Computed values

Compound, System, Method, Shortest Ti-Ti distance within the cluster [Å], Shortest distance to a surface Te atom [Å], Net Hirshfeld spin moment on the cluster [μB], Adhesion energy against the free cluster frozen in this shape (positive if bound) [eV]
adsorbed titanium cluster of 6 atoms on single-layer MoTe2, most favorable stacked or standing-up configuration, r2SCAN+rVV10, 2.47, 2.65, 2.6, 6.07